| compound | symmetry | system | theory | remark | result |
|---|---|---|---|---|---|
| HfTiFe2H2 | #38 | under biaxial strain of +0.8% in the (001) plane | PET-OMat-S (machine-learned potential) | - | cell volume per atom 10.4 Å3/atom |
| hexagonal erbium disilicide | - | - | GGA-PBEsol | doubtful | density of states within about 0.2 eV of the Fermi energy 3.387 states/eV per atom; mean Fermi velocity ⟨v_F⟩ 0.585 10⁵ m/s; spin polarization near the Fermi level -90.65 % |
| Zr2CN | Pnma | - | GGA-PBEsol | - | formation energy from the elements -1.32 eV/atom |
| FeSbSe4 | - | sheet | GGA-PBEsol | not the ground state | density of states within about 0.2 eV of the Fermi energy 0.737 states/eV per atom; spin polarization near the Fermi level -38.29 %; maximum local spin moment 1.732 Bohr magnetons |
| chalcopyrite ZnSnP2 | I-42d | - | LDA | - | average electron effective mass 0.07 m_e |
| Ga3AlO6 | #146 | -2.4% uniaxial strain parallel to [1-100] | GGA-PBEsol | - | E(ε) − E(0) 5.594 meV atom⁻¹; uniaxial normal stress (compression negative) -7.766 GPa |
| TaMoS2Te2 | #156 | under 2 GPa | r2SCAN+rVV10 | - | density of states within about 0.2 eV of the Fermi energy 0.587 states/eV per atom |
| YbReMnSb2 | #156 | +0.75% uniaxial strain parallel to [0001] | GGA-PBE | - | cell length a 3.960 angstrom; unit-cell edge length c 8.500 angstrom; crystallographic density D_x 9.460 g/cm3; nearest-neighbor distance averaged over all atoms 2.737 angstrom; shortest Sb nearest-neighbour distance 2.656 angstrom; distance from antimony to the furthest atom in its first coordination sphere 2.743 angstrom |